HSE06 gives MoRu3Si2 (P4/mmm) a density of states within about 0.4 eV of the Fermi level of 0.296 states/eV per atom.
TASK predicts that H2MnSeO5 (C2/c) (remark: not the ground state) has a largest spin moment on one atom of 4.653 μB.
vdW-DF-cx predicts that hafnium replacing titanium (HfTi) in TiWAl6 (C2/m) (1 out of 6) has a density of states within about 0.4 eV of the Fermi level of 0.311 states/eV per atom.
r2SCAN gives bismuth replacing mercury (BiHg) (site 2 of 2) in MgHgZnS3 (P3m1) (1 out of 8) (remark: doubtful: the moment doesn't fit the electron count, so bands are partly filled on this k-mesh) a calculated widest gap near the Fermi level of 1.165 eV and a calculated gap between filled and empty levels of 0.000 eV.